When a C vacancy with 3 N in place of 3 Si beside it near the interface of SiO2 on the polar faces of 4H-SiC (3.8 Å into the 4H-SiC from interface 1, the Si face, (0001), of 4H-SiC against SiO2) is calculated with DFT-HSE06 (remark: one site in one model; a broken-symmetry spin state; this method missed its lab check), the C-13 isotropic hyperfine constant (A_iso) on the maximum-spin atom, charge state -2 is 145.6 MHz.